Nb(110) with 7.3 F/nm² on the terrace, etch step *NbF4 + *F → NbF5(g) (the Nb is an adatom, and takes F from the terrace), 1.23 nm² surface cell by r²SCAN+rVV10 (remark: not checked against measurements; a higher saddle may lie on the way) -> activation barrier 0.77 eV, reverse barrier (from the adsorbed products) 0.14 eV, overall barrier (largest rise from any state to a later one, desorption included) 3.80 eV
amorphous In-Ga-Zn oxide (In:Ga:Zn = 1:2:1), In atom (bonded to 6 O; 2.99 Å from the defect) at interstitial H (charge +1; as a hydroxyl; nearest metals Ga at 2.4 Å, Zn at 2.7 Å, In at 2.7 Å, Ga at 2.8 Å and In at 3.0 Å) by r²SCAN (remark: not checked against measurements; a learned potential made the glass; without the cell's charged background, about 0.2 eV higher per unit of positive charge; with the core hole its sign may differ) -> initial-state In 1s binding-energy shift (relative to its element's mean in the defect-free film) 0.39 eV, initial-state In 1s binding-energy shift (relative to the same atom without the defect) 0.15 eV
gaseous Y(vinyl)2, name: divinylyttrium by ωB97M-V//ωB97X-D3(BJ) (remark: not checked against measurements) -> adiabatic electron affinity 0.70 eV
bilayer of α-In2Se3-type Ga2Se3 (fourfold side down) midway between AbBcA BaAcB and AbBcA CbBaC stacking, stacking listed bottom to top, anions in uppercase by rev-vdW-DF2 (remark: not checked against measurements; rough, as the gap is nearly or fully closed) -> electrostatic potential step (vacuum above minus below) -1963.0 mV
LiAl3 in Pm-3m, randomly distributed Al vacancies, 5.8 defects per 100 lattice sites, i.e. 8% of the Al sublattice by r²SCAN on PBEsol geometries -> density of states at the Fermi level 0.33 states/(eV atom)
gaseous Fe(CO)4(SMe2), name: tetracarbonyl(dimethyl sulfide)iron by PBE0-D3(BJ)//ωB97X-D3(BJ) (remark: not checked against measurements; the double hybrid and the other functionals disagree) -> vertical ionization energy 7.48 eV, adiabatic ionization energy 6.73 eV, adiabatic electron affinity (the anion is in loosely held pieces) 1.28 eV
the reaction SiCH3* → CH3* + Si* on W(110) by rev-vdW-DF2 (remark: not checked against measurements) -> reaction energy (each species adsorbed separately) 0.00 eV
transition state in the aqueous cleavage of the Ge-H bond of GeH(GeH3)2-H (a cluster model of germanium) by water (helped by HF), 3 further explicit waters, etchant at 1 mol/L, direct path with no adduct; at this point: Ge-O forms, Ge-H breaks and H transfer by ωB97M-V/SMD//B3LYP-D4 -> Ge-H Wiberg bond order (bond to the leaving group) 0.27, intrinsic atomic orbital charge on the central Ge 0.39 e, intrinsic atomic orbital charge on the leaving H -0.17 e, Ge-O Wiberg bond order (forming bond) 0.33
a-InGaZnO (In:Ga:Zn = 3:1:2), Ga atom (bonded to 5 O; 2.38 Å from the defect) at an O vacancy holding one H (charge -1; as H on metal; the missing O was bonded to 2 In and 1 Ga; nearest metals In at 2.0 Å, In at 2.3 Å, Ga at 2.4 Å, Ga at 3.0 Å and Zn at 3.5 Å) by r²SCAN (remark: such values missed their lab check; a learned potential made the glass; metals trap two of the electrons, and in HSE06 such forms are almost never as stable as charge +1) -> quadrupole coupling C_Q of ⁷¹Ga 21.0 MHz, field-gradient asymmetry η 0.69
zinc-blende GeSi in F-43m, substitutional Ba impurity at the Si site by HSE06 (remark: a further charge may be stable) -> highest stable charge 0.00 e
α-cristobalite SiO2(101) with 4.9 single silanols per nm², etch step (*O)3Si(OH) + H2O(g) + H2O(g) → (*O)2Si(OH)2 + *OH + H2O(g) (H2O breaking the Si-O back bond, with a second H2O as the proton's relay), 1.63 nm² cell by HSE06-D3(BJ)//r²SCAN+rVV10 (remark: not checked against measurements) -> co-adsorption energy of both molecules before reaction (negative if bound) -1.46 eV, reaction energy (from the separated reactants to the separated products) 0.38 eV, reaction energy (from the separated reactants to the separated products, at the best site found) -0.05 eV, reaction energy (from the separated reactants to the adsorbed products, before desorption) 0.04 eV
doubly H-occupied O vacancy in amorphous indium gallium zinc oxide (In:Ga:Zn = 5:1:6), mean across sites by r²SCAN (remark: a learned potential made the glass; not checked against measurements) -> lowest single-hop barrier (charge 0, H moves among the metals) 0.69 eV
first transition state in the aqueous oxidation of the Si-Ge bond of SiH(OH)2-GeH3 (a cluster model of SiGe) by H2O2, 3 further explicit waters, etchant at 1 mol/L, multistep oxidation; at this point: Si-O forms and H transfer by ωB97M-V/SMD//B3LYP-D4 -> Si-Ge Wiberg bond order (bond to the leaving group) 0.88, intrinsic atomic orbital charge on the central Si 1.27 e, intrinsic atomic orbital charge on the leaving Ge 0.12 e, Si-O Wiberg bond order (forming bond) 0.34
pristine RuAl (110) facet, O atom (in C5CrO5; bonded to C, and to Ru of the surface; one of 2 alike) of reacted Cr(CO)6 (split into C5CrO5 (on Al and Ru) and CO (on Al and Ru)), at a coverage of 1.00/nm² by RPBE ΔSCF on r²SCAN+rVV10 geometries (remark: its lab check passed, but had no case like this; other products may be lower) -> core-level O 1s binding energy (from the Fermi level, calibrated to one measured line) 530.79 eV
a-InGaZnO (In:Ga:Zn = 1:3:6), Ga atom (bonded to 4 O; 3.73 Å from the defect) at interstitial H (charge -1; as a hydroxyl; nearest metals Zn at 2.5 Å, Ga at 2.5 Å, In at 2.6 Å, Zn at 2.6 Å and Zn at 2.9 Å) by LAK on r²SCAN geometries (remark: such values missed their lab check; a learned potential made the glass; metals trap two of the electrons, and in HSE06 such forms are almost never as stable as charge +1; includes a lasting rearrangement of the glass) -> quadrupole coupling C_Q of ⁷¹Ga -15.3 MHz
pair of neutral F and S atoms in vacuum, spin-polarized (unrestricted), lowest state found by scalar-relativistic r²SCAN -> expectation value of S² (0.35 Å apart) 0.75, expectation value of S² (0.4 Å apart) 0.75, expectation value of S² (0.45 Å apart) 0.75, expectation value of S² (0.5 Å apart) 0.75, expectation value of S² (0.6 Å apart) 0.76, expectation value of S² (0.7 Å apart) 0.76
unsupported 8-cation-layer ZrO2 (112) slab cleaved from the tetragonal P42/nmc phase, indexing cell 3.6 Å × 3.6 Å × 5.2 Å, HCl uptake of 3 per 37 Å² per side by LDA on r²SCAN+rVV10 geometries (remark: not checked against measurements; it may have no barrier to the lower form; sensitive to the arrangement of H; only metastable) -> magnitude of the difference between its faces' vacuum levels 0.00 eV
gaseous MoCl3(NCMe)2, name: bis(acetonitrile)trichloromolybdenum by binary-encounter-Bethe (BEB) theory on Hartree-Fock orbitals with an ωB97M-V threshold (remark: not checked against measurements; Hartree-Fock's electronic state may differ from DFT's) -> electron-impact ionization rate coefficient (Maxwellian electrons, kT = 2 eV) 1.1e-15 m³/s, electron-impact ionization rate coefficient (Maxwellian electrons, kT = 3 eV) 7.1e-15 m³/s, electron-impact ionization rate coefficient (Maxwellian electrons, kT = 5 eV) 4.1e-14 m³/s, electron-impact ionization rate coefficient (Maxwellian electrons, kT = 10 eV) 2e-13 m³/s
4H-SiC, substitutional S impurity at the Si site, k configuration on the Si sublattice, M(q = +1) = 1 μ_B, M(q = 0) = 0 μ_B by r²SCAN (remark: the same atoms are lower as another defect; such values missed their lab check) -> emission width at 0 K (hole capture at charge 0) 0.40 eV
Si(100)-(2×1):Cl with one Cl per dimer atom, etch step (*O)(*Si)(*SiCl)SiCl + Cl2(g) → (*O)(*Si)SiCl2 + *SiCl2 (Cl2 breaking the Si-Si dimer bond; O inserted in one of its back bonds), 1.18 nm² surface cell by rev-vdW-DF2//r²SCAN+rVV10 (remark: not checked against measurements; the molecule's second half may instead land elsewhere or escape) -> reaction energy (from the separated reactants to the product) -2.20 eV
fluorine incorporated in place of oxygen in an amorphous In-Ga-O network (In-to-Ga ratio of 3 to 1) by DD-PBE0 (remark: a learned potential made the glass; not checked against measurements; some sites trap no further electrons; some of its traps are shallow in r2SCAN, and may ionise in a larger cell) -> standard deviation over sites of the transition level (+1/-1) 0.39 eV
P substituting for Mo at the coincidence interface of tetragonal MoSi2(110) with Ta-terminated WC-type TaN(0001), substituting on the most open Mo site, one solute atom per 0.71 nm², matched at 4:9 surface cells, rotated by 0.1°, TaN strained by 2.8% and 2.5% by r²SCAN (remark: not checked against measurements; an idealized interface, with no sites tried inside the TaN) -> segregation energy from a substitutional site in bulk MoSi2 (negative if bound) -4.00 eV
wurtzite Al0.75Sc0.25N with Y on 16.7% of the cation sites, (0001) film at -1% biaxial strain, one quasi-random Al28Sc12Y8N48 cell, uniform polarization reversal through the layered hexagonal structure by r²SCAN+rVV10 -> volume per cation site (at the transition state) 22.45 Å³, c/a ratio (at the transition state) 1.419, computed band gap (at the transition state) 1.7 eV
a-InGaZnO (In:Ga:Zn = 2:1:2), O atom (of a hydroxyl; neighbours Zn at 1.97 Å (which has 5 O), In at 2.25 Å (6 O); H at 0.983 Å; 0.98 Å from the defect) at interstitial H (charge +1; as a hydroxyl; nearest metals Ga at 2.3 Å, Zn at 2.5 Å, In at 2.5 Å, Ga at 2.6 Å and Zn at 2.9 Å) by r²SCAN (remark: not checked against measurements; a learned potential made the glass; without the cell's charged background, about 0.2 eV higher per unit of positive charge; with the core hole its sign may differ) -> initial-state O 1s binding-energy shift (relative to its element's mean in the defect-free film) 0.71 eV, initial-state O 1s binding-energy shift (relative to the same atom without the defect) 0.94 eV
As(NH2)2(g) dissociating to As(NH2)(g) and NH2(g) by ωB97M-V//ωB97X-D3(BJ) (remark: not checked against measurements; a ground state's spin is unsure) -> bond dissociation energy at 0 K 2.84 eV
Mo2N in I41/amd, substitutional Ti impurity at the Mo site, chemical-potential range limited by precipitation of the pure elements or by vacancies forming spontaneously, without other compounds as competing phases by PBEsol on r²SCAN geometries (remark: not checked against measurements; the host's order may not be its lowest; the perfect host can distort, which makes this less sure; may not be converged with the cell's size) -> solution energy (Mo-rich, Ti from bulk Ti) -2.55 eV, solution energy (N-rich, Ti from bulk Ti) -2.85 eV
NiF2 adsorbed on Ni-terminated δ-Ni2Si(100) (axes b < a < c) by rev-vdW-DF2 (remark: a pose with a barely broken bond is lower; some starts fell apart, so it may be short-lived) -> shortest bond from adsorbate Ni to surface Si 2.31 Å, shortest bond from adsorbate Ni to surface Ni 2.42 Å, shortest bond from adsorbate F to surface Ni 1.93 Å, Ni-F bond length within the adsorbate 2.01 Å
the gas-phase protolysis Rh(C2H4)2Cp + HI → Rh(C2H4)2I + CpH by PBE0-D3(BJ)//ωB97X-D3(BJ) (remark: the same calculation in ωB97M-V missed its lab check on activation energies; the saddle lies below the separated products) -> activation enthalpy at 298 K (from separated reactants, singlet path) 52.5 kJ/mol
gas-phase reaction SiClI3 → SiClI + I2 by ωB97M(2)//ωB97M-V (remark: the same calculation in ωB97M-V missed its lab check on main-group barriers) -> activation enthalpy at 298 K (one step) 321.5 kJ/mol
bare C54-TiSi2(001), reaction MoO2Cl2 → MoO2Cl* + Cl* at a full inhibitor layer of trimethoxy(propyl)silane (bound by Si(nPr)(OMe)3 → SiC5H13O2* + CH3O*; 1.3 per nm²), less one molecule per cell,, 1.57 nm² cell by rev-vdW-DF2//r²SCAN+rVV10 (remark: not checked against measurements; other bonds change too; the inhibitors move aside, over an unknown barrier; the slab has a lower form) -> reaction energy (from the separated reactants to the adsorbed products) -5.83 eV
SiO2 on (111)-oriented Si, O atom (bonded to 2 Si at 1.63 to 1.65 Å with an angle of 141°; 4.1 Å from the defect's centre; 0.8 Å into the amorphous SiO2 from the interface) at a Si dangling bond (backed by three Si, a centre of the Pb family) (charge +1; 1.3 Å into the Si from the interface) in a stack by HSE06 ΔSCF (remark: atoms' shifts narrowly missed their lab check; one small model of the interface) -> core-level O 1s binding-energy shift (relative to the same atom without the defect) 0.37 eV
Gd/F co-substituted tetragonal Hf0.5Zr0.5O2 of space group P42/nmc, with Gd on 6.25% of cation sites and F on 3.12% of anion sites, cell and ions relaxed to zero stress, single Hf15Zr15Gd2O62F2 SQS cell by r²SCAN+rVV10 -> volume per cation site 33.80 Å³